F at the Te position (FTe) in ordered Cd0.5Zn0.5Te (space group I-42d) was studied in r2SCAN+rVV10 with HSE06 band edges, where its transition level (+1/-1) above E_v equals 1.07 eV and its transition level (+1/-1) below E_c equals 0.81 eV.
Mg on Al's site in Al2CS (space group I-42d) was studied in DD-RSH-CAM, where its acceptor level (0/-1) above E_v equals 1.22 eV and its acceptor level (0/-1) below E_c equals 1.69 eV.
Within HSE06, O vacancy in SrLaGaO4 (space group I4mm) (site 4b at 0 0.5 0.15) (remark: further charges may be stable) is found to have a double donor level (+2/+1) above E_v of 3.22 eV, a double donor level (+2/+1) below E_c of 1.56 eV, a donor level (+1/0) above E_v of 3.31 eV and a donor level (+1/0) below E_c of 1.48 eV.
Within r²SCAN, a C–Sc defect pair (CN–ScAl) in wurtzite aluminium nitride (space group P63mc) is found to have a transition level (+3/0) above E_v of -0.16 eV and an acceptor level (0/-1) above E_v of 1.70 eV.